Task: estimate the r2SCAN+rVV10 result for the reaction Al(C2H5)2* + F* + C2H6(g) → Al(C2H5)3* + HF(g) at the added Al atom (originally bonded to 5 F) on α-AlF$_{3}$(01$\bar{1}$2) carrying one AlF$_{3}$ adspecies (1.92 nm² cell) (remark: not checked against measurements; a state may be metastable).
Answer: reaction energy of the ligand uptake step 3.04 eV

Q: What does r2SCAN+rVV10 give for the reaction Hf* + CO(g) → Hf(CO)* at a top Hf atom (originally bonded to 4 O and 3 Cl) on Cl-terminated m-HfO$_{2}$($\bar{1}$11) (9.2 Cl nm⁻²) (1.31 nm² cell) (remark: not checked against measurements; includes the strain of a crowded layer; may include a rearrangement of the surface)?
A: The reaction energy of the ligand uptake step is -0.56 eV.

Task: estimate the rev-vdW-DF2//r2SCAN+rVV10 result for the reaction AlCl3* + CO(g) → AlCl3(CO)* at a top Al atom (originally bonded to 3 O) on uncovered amorphous Al$_{2}$O$_{3}$ surface (1.11 nm² cell) (remark: not checked against measurements; a state may be metastable; one patch of a glass that a learned potential made).
Answer: reaction energy of the ligand uptake step -0.15 eV

Q: What does r2SCAN+rVV10 give for the reaction Zr* + F* + H(Me2amd)(g) → Zr(Me2amd)* + HF(g) (Me2amd = N,N'-dimethylacetamidinate) at a top Zr atom (originally bonded to 6 F) on β-ZrF$_{4}$(100) surface (1.54 nm² cell) (remark: not checked against measurements)?
A: The reaction energy of the ligand uptake step is -0.33 eV.

Q: What does r2SCAN+rVV10 give for the reaction Ga(HCOO)* + HCOOH(g) → Ga(HCOO)2* + H* (on O) at a top Ga atom (originally bonded to 3 O) on bare β-Ga2O3(010) (1.37 nm² cell) (remark: not checked against measurements; a state may be metastable; the surface is metastable, as it has a lower form)?
A: The reaction energy of the ligand uptake step is -2.87 eV.

Q: What does rev-vdW-DF2//r2SCAN+rVV10 give for the reaction Zr(HCOO)2* + F* + HCOOH(g) → Zr(HCOO)3* + HF(g) at a top Zr atom (originally bonded to 6 F) on β-ZrF$_{4}$(100) surface (1.54 nm² cell) (remark: not checked against measurements)?
A: The reaction energy of the ligand uptake step is -0.26 eV.

Q: What does RPBE//r2SCAN+rVV10 give for the reaction HfBr2* + F* + HBr(g) → HfBr3* + HF(g) at the added Hf atom (originally bonded to 6 F) on HfF$_{4}$(100) plus one HfF$_{4}$ unit (1.52 nm² cell) (remark: not checked against measurements)?
A: The reaction energy of the ligand uptake step is 0.41 eV.